Simulation summary

We ran PBE on the (010) HfZrTiN<sub>3</sub> surface (Imm2) (9.0 Å film) and found that its mean distance to the nearest neighbour is 2.145 Å, its distance between the film's outermost nuclei is 6.848 Å and its shortest distance between two atoms is 2.056 Å.
We ran r2SCAN on the (110) rutile HfO<sub>2</sub> surface (3.5 Å film) and found that its mean distance to the nearest neighbour is 2.043 Å, its distance between the film's outermost nuclei is 2.552 Å and its shortest distance between two atoms is 2.031 Å.
When the (110) surface of FeNi3B2 (Fmm2) (3.6 Å film) is calculated with PBE, the mean distance to the nearest neighbour is 1.943 Å, the distance between the film's outermost nuclei is 2.541 Å and the shortest distance between two atoms is 1.823 Å.
We ran PBE on the (001) surface of NbW2Si6 (C2/m) (4.5 Å film) and found that its mean distance to the nearest neighbour is 2.556 Å, its distance between the film's outermost nuclei is 3.464 Å and its shortest distance between two atoms is 2.528 Å.